DFT results

According to PBE, GaAl5P2Sb4 in Cm has a theoretical width of the largest electronic gap close to E_F of 0.474 eV and a theoretical E_LUMO − E_HOMO of 0.474 eV.

At the PBE level, monoclinic YB2C2 in C2/m, no. 12 shows a D(E) averaged from about 0.4 eV below to about 0.4 eV above E_F of 0.173 states/eV per atom.

According to PBEsol, orthorhombic Ga3As2Sb (010) in Imm2, no. 44 (film 18.5 angstroms in thickness) has a γ_surf of 0.69 J m⁻².

According to r²SCAN+rVV10, tetragonal Ru2ZnGe (110) in P4/mmm, no. 123 (film 6.3 angstroms in thickness) has a theoretical E_g of 0.00 eV.

At the MACE-MPA-0 (machine-learned potential) level, Ta substituting for W in WSnSe4 in P-6m2 (1 in 4) (remark: doubtful: it includes the strain energy of another functional's geometry) shows an energy of substitution of -0.97 eV.

According to PET-OMAD-S (machine-learned potential), the (001) surface of Te in Pm-3m (16.0 Å film) has a γ_surf of 0.16 J m⁻².

At the PBE level, orthorhombic Ga5P2Bi3 in Imm2, no. 44 shows a D(E) averaged from about 0.4 eV below to about 0.4 eV above E_F of 0.102 states/eV per atom.

At the PBEsol level, a neutral Ge-on-Si antisite (site 1 of 2) in CaMgGe2Si2 in R3m (24-atom cell) shows a mean outward NN displacement Δr around the defect of 0.027 Å and a maximum change in position of a host atom of 0.070 Å.

According to PBEsol, C substituting for N in θ-TaN in P-6m2 (1 in 18) has a cell length a of 2.929 Å, a c of 2.868 Å, an average of the 6 shortest interatomic distances from the doping site of 2.214 Å and a ΔV/V (per-atom volumes) of 0.306 %.

At the PBEsol level, rhombohedral Cd6ZnS7 in R3, no. 146 shows a cell length a of 10.78 Å and a c of 9.985 Å.

According to HSE06, a two-dimensional structure of rhombohedral Ga3P3H2 in R3m, no. 160 (1-layer) has a theoretical smallest valence-to-conduction band gap at the same k-point of 2.212 eV.

At the LDA+U level, a Ni_Co center in cubic Mg2CoO4 in Fd-3m, no. 227 (substitution level 1/4) shows a total spin magnetic moment of the cell of 1.062 Bohr magnetons and a maximum site-projected spin moment of 3.114 Bohr magnetons.

At the PBEsol level, phenacite-type Ge3N4 (0001) (film 6.2 angstroms in thickness) shows a VBM depth below vacuum of 6.29 eV.

At the r²SCAN+rVV10 level, Br substituting for Se in trigonal Se in P3221 (1 in 27) (remark: doubtful) shows a total spin magnetic moment of the cell of 0.250 Bohr magnetons and a maximum site-projected spin moment of 0.032 Bohr magnetons.

At the PBE+D3(BJ) level, a two-dimensional structure of monoclinic InGaSe2 in Pm, no. 6 (2-layer-thick film) shows a VBM depth below vacuum of 5.58 eV.

According to PBEsol, ZrTi3O8 in Cm has a cell length a of 10.57 Å, a lattice constant b of 3.837 Å and a c of 7.649 Å.

At the PBEsol level, trigonal MgCd2ZnS4 in P3m1, no. 156 shows a Debye temperature from elastic wave velocities of 260.9 K.

At the PBE level, the (0001) surface of corundum-type In2O3 in R-3c (9.8 Å film) shows an electron affinity χ of 5.10 eV. As measured, In2O3 (Ia-3) has an electron affinity of 4.5 eV.

At the PBEsol level, rock-salt PbTe (001) in Fm-3m, no. 225 (film 16.1 angstroms in thickness) shows a ⟨d_NN⟩ of 3.106 Å, a slab thickness between the outermost nuclei of 12.85 Å and a minimum atomic pair distance r_min of 3.042 Å.

According to MACE-MPA-0 (machine-learned potential), hexagonal Zr3HfCr2N6 in P-62m, no. 189 has a B_0 of 182 GPa.

According to PBEsol, AlInB3N5 in Cm has a mean high-frequency relative permittivity of 5.662 and a zero-frequency electronic refractive index (directional average) of 2.379.

At the HSE06 level, rhombohedral Au3Y3Se4S2 in R3, no. 146 shows a theoretical E_g of 0.70 eV.

At the PBE level, a Zn_Si center in cubic BaSi2 in P4_132, no. 213 (substitution level 1/16) (remark: doubtful) shows a total spin magnetic moment of the cell of 0.490 Bohr magnetons and a maximum site-projected spin moment of 0.039 Bohr magnetons.

According to r2SCAN, a He_i^× center in tetragonal Sc2BC2 in I4/mmm, no. 139 (25-atom supercell, referenced to the pure elements) has an E_f of 1.95 eV.